Computed values

DFT-PBEsol predicts that a (010) film of MoTa (film thickness ~14 Å, {110}-oriented with respect to the parent cubic axes, Ti in place of the outermost Ta) has an electronic density of states near the Fermi level (within about 0.2 eV) of 0.992 states/eV per atom.
DFT-r2SCAN gives Ga-site Sn in Ga3In5Ir4 (space group P-43m) (site fraction 1/6) an electronic density of states near the Fermi level (within about 0.4 eV) of 0.442 states/eV per atom.
r2SCAN+rVV10 gives a sheet of SnSSe (space group P3m1) (3 layers thick) a calculated lowest direct bandgap of 1.440 eV.
PBE+SOC predicts that the (001) surface of rocksalt lanthanum monoselenide (space group Fm-3m) (12.2 Å thick layer) has an electronic density of states near the Fermi level (within about 0.2 eV) of 0.661 states/eV per atom.